Formula  Symmetry  Case  Theory  Volume per atom [Å3/atom]
Y4Zn3Ga  R-3m, #166  2 GPa  PBEsol  21